DFT results

ordered Zr₀.₂₅Ti₀.₇₅O₂ (Cm) (+2.4% biaxial strain in the (100) plane) was studied in PET-OMat-S (machine-learned potential), where its strain energy equals 10.41 meV/atom and its average in-plane normal stress (+ tensile, − compressive) equals 5.125 GPa.
Ga7Te10 (R32) (+2.4% uniaxial strain along [1-100], other dimensions held) was studied in GGA-PBEsol, where its strain energy equals 1.623 meV/atom and its uniaxial stress σ (positive in tension) equals 0.823 GPa.